Computed values

- MnP-type nickel monosilicide (#62), Ni-vacancy-assisted migration of Ni-site Pd, path: the lowest for long-range travel: DFT-r2SCAN (remark: a rival form or path lies close; not checked against measurements) migration volume ΔV_m = ∂E_m/∂P 4.6 Å^3, slope of migration energy vs. tensile biaxial strain in the (001) plane -24 meV/%, slope of the hopping barrier versus tensile strain for uniaxial loading along [100] 20 meV/%
- Mo (Im-3m), Mo migration by the vacancy mechanism, path: a nearest-neighbour hop: RPBE (remark: the same calculation in PBEsol missed its lab check) migration volume ΔV_m = ∂E_m/∂P 0.2 Å^3, strain derivative of the migration barrier for biaxial strain in the (110) plane (tensile positive), minimum over orientations -43 meV/%, rate of change of the diffusion barrier with equibiaxial tensile strain in the (110) plane, highest value over orientations 36 meV/%, slope of the hopping barrier versus tensile strain for uniaxial loading along [100] -2 meV/%
- α-Ti (P63/mmc), Sn migration by the vacancy mechanism, path: the lowest for long-range travel within one plane, on Ti's site, paired with a vacancy of Ti: DFT-r2SCAN (remark: a rival form or path lies close; the same calculation in PBEsol missed its lab check) migration volume ΔV_m = ∂E_m/∂P -0.5 Å^3, slope of migration energy vs. tensile biaxial strain in the (001) plane 3 meV/%, minimum strain derivative of the migration barrier over orientations, uniaxial stress along [100] (tensile strain positive) -39 meV/%, upper limit over orientations of the slope of hopping barrier versus tensile strain, uniaxial loading along [100] 78 meV/%
- Cu (copper), Cu-vacancy-assisted migration of Cu-site Co, path: the lowest for long-range travel: DFT-r2SCAN (remark: a rival form or path lies close; the same calculation in PBEsol missed its lab check) migration volume ΔV_m = ∂E_m/∂P 1.7 Å^3, strain derivative of the migration barrier for biaxial strain in the (111) plane (tensile positive), minimum over orientations -27 meV/%, rate of change of the diffusion barrier with equibiaxial tensile strain in the (111) plane, highest value over orientations -17 meV/%, minimum strain derivative of the migration barrier over orientations, uniaxial stress along [100] (tensile strain positive) -62 meV/%, upper limit over orientations of the slope of hopping barrier versus tensile strain, uniaxial loading along [100] 27 meV/%
- C (Fd-3m), As migration by the interstitial mechanism, path: the lowest for long-range travel, charge +1: DFT-r2SCAN (remark: a change of spin could lower the barrier; this method missed its lab check) migration volume ΔV_m = ∂E_m/∂P 0.8 Å^3, strain derivative of the migration barrier for biaxial strain in the (001) plane (tensile positive), minimum over orientations -289 meV/%, rate of change of the diffusion barrier with equibiaxial tensile strain in the (001) plane, highest value over orientations 206 meV/%, minimum strain derivative of the migration barrier over orientations, uniaxial stress along [110] (tensile strain positive) -149 meV/%, upper limit over orientations of the slope of hopping barrier versus tensile strain, uniaxial loading along [110] 119 meV/%
- monoclinic zirconium(IV) oxide, migration of the W interstitial, path: the lowest for long-range travel along one line, charge +2: DFT-r2SCAN (remark: a rival form or path lies close; not checked against measurements) migration volume ΔV_m = ∂E_m/∂P 2.8 Å^3, slope of migration energy vs. tensile biaxial strain in the (001) plane -199 meV/%, slope of the hopping barrier versus tensile strain for uniaxial loading along [100] 7 meV/%
- Nb (columbium), Nb-vacancy-assisted migration of Nb-site Al, path: the lowest for long-range travel: RPBE (remark: a rival form or path lies close; an unconfirmed saddle; the same calculation in PBEsol missed its lab check) migration volume ΔV_m = ∂E_m/∂P 1.8 Å^3, strain derivative of the migration barrier for biaxial strain in the (110) plane (tensile positive), minimum over orientations -51 meV/%, rate of change of the diffusion barrier with equibiaxial tensile strain in the (110) plane, highest value over orientations 33 meV/%, slope of the hopping barrier versus tensile strain for uniaxial loading along [100] -5 meV/%
- alpha-Al2O3 (R-3c), Ga migration by the interstitial mechanism, path: the lowest for long-range travel, charge +3: DFT-PBEsol (remark: a rival form or path lies close; not checked against measurements) migration volume ΔV_m = ∂E_m/∂P 6.7 Å^3, slope of migration energy vs. tensile biaxial strain in the (001) plane 54 meV/%, minimum strain derivative of the migration barrier over orientations, uniaxial stress along [100] (tensile strain positive) -13 meV/%, upper limit over orientations of the slope of hopping barrier versus tensile strain, uniaxial loading along [100] 57 meV/%
- HfZrO4 (Pc), Ta migration by the interstitial mechanism, an ordered alloy, path: the lowest for long-range travel along one line, charge +2: DFT-PBEsol (remark: a rival form or path lies close; not checked against measurements) migration volume ΔV_m = ∂E_m/∂P 3.0 Å^3
- wurtzite beryllium monoxide, migration of the As interstitial, path: the lowest for long-range travel, charge -1: DFT-HSE06 (remark: a rival form or path lies close; not checked against measurements) migration volume ΔV_m = ∂E_m/∂P 1.0 Å^3, slope of migration energy vs. tensile biaxial strain in the (001) plane -19 meV/%, minimum strain derivative of the migration barrier over orientations, uniaxial stress along [100] (tensile strain positive) -48 meV/%, upper limit over orientations of the slope of hopping barrier versus tensile strain, uniaxial loading along [100] 26 meV/%
- bixbyite In2O3 (Ia-3), C migration by the interstitial mechanism, path: the lowest for long-range travel, charge +4: DFT-PBEsol (remark: a rival form or path lies close; not checked against measurements) migration volume ΔV_m = ∂E_m/∂P -1.4 Å^3, strain derivative of the migration barrier for biaxial strain in the (001) plane (tensile positive), minimum over orientations -67 meV/%, rate of change of the diffusion barrier with equibiaxial tensile strain in the (001) plane, highest value over orientations 67 meV/%, minimum strain derivative of the migration barrier over orientations, uniaxial stress along [110] (tensile strain positive) -48 meV/%, upper limit over orientations of the slope of hopping barrier versus tensile strain, uniaxial loading along [110] 93 meV/%
- Si (elemental silicon), Si-vacancy-assisted migration of Si-site N, path: the lowest for long-range travel, charge 0: DD-r2SCAN (remark: the same calculation in r2SCAN missed its lab check) migration volume ΔV_m = ∂E_m/∂P 13.3 Å^3, strain derivative of the migration barrier for biaxial strain in the (001) plane (tensile positive), minimum over orientations -139 meV/%, rate of change of the diffusion barrier with equibiaxial tensile strain in the (001) plane, highest value over orientations -86 meV/%, minimum strain derivative of the migration barrier over orientations, uniaxial stress along [110] (tensile strain positive) -208 meV/%, upper limit over orientations of the slope of hopping barrier versus tensile strain, uniaxial loading along [110] 127 meV/%
- Ru (elemental ruthenium), Ru-vacancy-assisted migration of Ru-site Zr, path: the lowest for long-range travel: RPBE (remark: a rival form or path lies close; the same calculation in PBEsol missed its lab check) migration volume ΔV_m = ∂E_m/∂P 3.1 Å^3, slope of migration energy vs. tensile biaxial strain in the (001) plane -66 meV/%, minimum strain derivative of the migration barrier over orientations, uniaxial stress along [100] (tensile strain positive) -67 meV/%, upper limit over orientations of the slope of hopping barrier versus tensile strain, uniaxial loading along [100] 29 meV/%
- ferroelectric orthorhombic hafnium(IV) oxide, Hf-vacancy-assisted migration of Hf-site W, path: the lowest for long-range travel along one line, charge -2: DFT-r2SCAN (remark: a rival form or path lies close; not checked against measurements) migration volume ΔV_m = ∂E_m/∂P -0.5 Å^3, slope of migration energy vs. tensile biaxial strain in the (001) plane 160 meV/%, slope of the hopping barrier versus tensile strain for uniaxial loading along [100] -21 meV/%
- InP (indium monophosphide), migration of the Cl interstitial, path: the lowest for long-range travel, charge +1: DFT-PBEsol (remark: the same calculation in r2SCAN missed its lab check) migration volume ΔV_m = ∂E_m/∂P 3.3 Å^3, strain derivative of the migration barrier for biaxial strain in the (001) plane (tensile positive), minimum over orientations -32 meV/%, rate of change of the diffusion barrier with equibiaxial tensile strain in the (001) plane, highest value over orientations 28 meV/%, minimum strain derivative of the migration barrier over orientations, uniaxial stress along [110] (tensile strain positive) -16 meV/%, upper limit over orientations of the slope of hopping barrier versus tensile strain, uniaxial loading along [110] 34 meV/%
- InGaZnO4 (indium gallium zinc oxide) (#10), migration of the S interstitial, with its cations ordered, path: the lowest for long-range travel along one line, charge +2: DFT-PBEsol (remark: a rival form or path lies close; not checked against measurements) migration volume ΔV_m = ∂E_m/∂P 2.4 Å^3, slope of migration energy vs. tensile biaxial strain in the (001) plane 75 meV/%, slope of the hopping barrier versus tensile strain for uniaxial loading along [100] 33 meV/%
- C54 titanium disilicide, Ti-vacancy-assisted migration of Ti-site Cr, path: the lowest for long-range travel along one line: DFT-PBEsol (remark: a rival form or path lies close; not checked against measurements) migration volume ΔV_m = ∂E_m/∂P 8.4 Å^3, slope of migration energy vs. tensile biaxial strain in the (001) plane -122 meV/%, slope of the hopping barrier versus tensile strain for uniaxial loading along [100] -50 meV/%
- Al (aluminium), Al-vacancy-assisted migration of Al-site Pt, path: the lowest for long-range travel: RPBE (remark: the same calculation in PBEsol missed its lab check) migration volume ΔV_m = ∂E_m/∂P 9.2 Å^3, strain derivative of the migration barrier for biaxial strain in the (111) plane (tensile positive), minimum over orientations -58 meV/%, rate of change of the diffusion barrier with equibiaxial tensile strain in the (111) plane, highest value over orientations -36 meV/%, minimum strain derivative of the migration barrier over orientations, uniaxial stress along [100] (tensile strain positive) -32 meV/%, upper limit over orientations of the slope of hopping barrier versus tensile strain, uniaxial loading along [100] -3 meV/%
- TiN (titanium(III) nitride), migration of the H interstitial, path: the lowest for long-range travel: DFT-r2SCAN (remark: a rival form or path lies close; not checked against measurements) migration volume ΔV_m = ∂E_m/∂P 0.1 Å^3, slope of migration energy vs. tensile biaxial strain in the (001) plane -4 meV/%, slope of the hopping barrier versus tensile strain for uniaxial loading along [100] -2 meV/%
- alpha-quartz SiO2 (P3221), S migration by the vacancy mechanism, path: the lowest for long-range travel along one line, on O's site, paired with a vacancy of O, charge 0: DFT-HSE06 (remark: a rival form or path lies close; not checked against measurements) migration volume ΔV_m = ∂E_m/∂P -1.1 Å^3, slope of migration energy vs. tensile biaxial strain in the (001) plane 33 meV/%, minimum strain derivative of the migration barrier over orientations, uniaxial stress along [100] (tensile strain positive) -42 meV/%, upper limit over orientations of the slope of hopping barrier versus tensile strain, uniaxial loading along [100] 100 meV/%
- beta-Ga2O3 (C2/m), Mg migration by the vacancy mechanism, path: the lowest for long-range travel along one line, on Ga's site, paired with a vacancy of Ga, charge -4: DFT-HSE06 (remark: the pair may not be bound; a rival form or path lies close; not checked against measurements) migration volume ΔV_m = ∂E_m/∂P -3.3 Å^3, slope of migration energy vs. tensile biaxial strain in the (001) plane 44 meV/%, slope of the hopping barrier versus tensile strain for uniaxial loading along [100] 100 meV/%
- W (wolfram), W-vacancy-assisted migration of W-site Ge, path: the lowest for long-range travel: DFT-PBEsol (remark: this method missed its lab check) migration volume ΔV_m = ∂E_m/∂P 0.1 Å^3, strain derivative of the migration barrier for biaxial strain in the (110) plane (tensile positive), minimum over orientations -75 meV/%, rate of change of the diffusion barrier with equibiaxial tensile strain in the (110) plane, highest value over orientations 53 meV/%, minimum strain derivative of the migration barrier over orientations, uniaxial stress along [100] (tensile strain positive) -12 meV/%, upper limit over orientations of the slope of hopping barrier versus tensile strain, uniaxial loading along [100] 4 meV/%
- GaAs (gallium monoarsenide), As-vacancy-assisted migration of As-site P, path: the lowest for long-range travel, charge -1: DFT-PBEsol (remark: the same calculation in r2SCAN missed its lab check) migration volume ΔV_m = ∂E_m/∂P 8.9 Å^3, strain derivative of the migration barrier for biaxial strain in the (001) plane (tensile positive), minimum over orientations -148 meV/%, rate of change of the diffusion barrier with equibiaxial tensile strain in the (001) plane, highest value over orientations 98 meV/%, minimum strain derivative of the migration barrier over orientations, uniaxial stress along [110] (tensile strain positive) -106 meV/%, upper limit over orientations of the slope of hopping barrier versus tensile strain, uniaxial loading along [110] 96 meV/%
- GaP (gallium monophosphide), migration of the Na interstitial, path: the lowest for long-range travel, charge +1: DFT-HSE06 (remark: a rival form or path lies close; not checked against measurements) migration volume ΔV_m = ∂E_m/∂P 5.0 Å^3, slope of migration energy vs. tensile biaxial strain in the (001) plane -31 meV/%, minimum strain derivative of the migration barrier over orientations, uniaxial stress along [110] (tensile strain positive) -49 meV/%, upper limit over orientations of the slope of hopping barrier versus tensile strain, uniaxial loading along [110] 18 meV/%